Computed values

[PBEsol] Ge₃Si (space group No. 166), ε_biax = +3% in the (0001) plane, all other strains zero: mean distance to the closest neighbouring atom = 2.451 Å, minimum first-shell distance around Ge = 2.426 Å, longest Ge–X distance (X = first-shell neighbor) = 2.493 Å
[PBE] MoOS (space group F-43m), +1.8% shear strain between [001] and [110]: mean distance to the closest neighbouring atom = 2.374 Å, minimum first-shell distance around Mo = 2.364 Å, longest Mo–X distance (X = first-shell neighbor) = 2.425 Å